According to r2SCAN+rVV10, the (100) surface of orthorhombic Fe3 Ni2 (Pmna) (film thickness 8.0 Å) has an average DOS within approximately ±0.2 eV of the Fermi level of 0.875 states/eV per atom, a DOS spin polarization near E_F of -68.37 % and a largest atomic spin magnetic moment of 3.052 μB.
At the r2SCAN level, the (110) surface of cubic Co2 Cu1 Nb1 (Fm-3m) (film thickness 10.2 Å) shows an average DOS within approximately ±0.2 eV of the Fermi level of 0.748 states/eV per atom.
According to LDA, the (001) surface of tetragonal Mo2 Nb1 (I4/mmm) (film thickness 9.5 Å) has an average DOS within approximately ±0.2 eV of the Fermi level of 1.649 states/eV per atom.
At the optB88-vdW level, the (110) surface of tetragonal Hf1 Sc1 Zn2 (P4/mmm) (film thickness 6.9 Å) shows an average DOS within approximately ±0.2 eV of the Fermi level of 1.169 states/eV per atom.